Computed values

Compound & Space group & Case & observed & Theory & Remark & Result \\
\hline
Mo2CoPtSi8 & P2/m & - & - & DFT-LDA & - & density of states within about 0.4 eV of the Fermi level 0.341 states/eV per atom \\
RuC2 & Pmmn & neutral Ru vacancy defect, 24-site supercell, μ_Ru at the Ru-rich limit & - & r²SCAN & - & formation energy 0.4 eV \\
NbMoS4 & Cm & isolated sheet, layer count 2 & - & PBE+D3(BJ) & doubtful & work function 5.8 eV \\
Fe2Ni2Tl2Te3S & C2 & - & - & PET-OMat-S (machine-learned potential) & not the ground state & bulk modulus 33 GPa \\
CdZn2S3 (100) & I-4m2 & 5.9 Å thick layer & - & PBE+U & - & ionization energy 6.0 eV \\
Li3PSeS3 & Cm & - & - & PBE+D4 & - & energy of mixing from Li3PS4 and Li3PSe4 in the I-42m structure 2.172 meV/atom \\
HfSc2N3 & Immm & - & - & PET-OMAD-S (machine-learned potential) & - & bulk modulus 211 GPa \\
α-titanium (11-20) & - & 5.8 Å thick layer & Ti (P63/mmc): mean surface energy = 1.7 J/m² & GGA-PBE & doubtful: it includes the strain energy of another functional's geometry & surface energy 1.9 J/m2 \\
cadmium metavanadate (010) & C2/m & 5.4 Å thick layer & - & PBE+D2 & - & theoretical band gap 2.6 eV \\
Ga3Al2As5 & Cm & substitutional P impurity at the As site (site 5 of 5), substituted fraction x = 1/15 & - & GGA-PBEsol & - & lattice constant a 13.27 Å; lattice constant b 4.000 Å; lattice constant c 9.796 Å; mean distance from the doped site to its 4 nearest neighbours 2.381 Å; change in volume per atom -0.790 % \\
InAl2P2As & P3m1 & substitutional Sn impurity at the In site, substituted fraction x = 1/4 & - & GGA-PBE & - & theoretical widest gap near the Fermi level 1.209 eV; theoretical gap between filled and empty levels 0.000 eV \\
WMoC (001) & P21212 & 6.0 Å thick layer & - & r²SCAN & - & density of states within about 0.2 eV of the Fermi level 0.644 states/eV per atom \\